Au(111) with a terrace Cl coverage of 3.4 nm⁻², etch step *AuCl2 + *Cl → AuCl3(g) (the Au is an adatom, and takes Cl from the terrace), surface area of 1.16 nm² per cell by r2SCAN+rVV10 (remark: the saddle may be that of another motion) → r(Au-Cl) at the TS, bond formed 2.39 angstrom, gold-chlorine distance in the transition-state geometry, for the bond that breaks 4.93 angstrom, lower bound on the imaginary frequency of the transition state 24 1/cm